DFT results

GaN [P6$_{3}$mc], (0001) I3 (T2) stacking fault / HSE06 on r2SCAN geometries / change in electron potential energy across the fault in the direction of the cation face -0.198 eV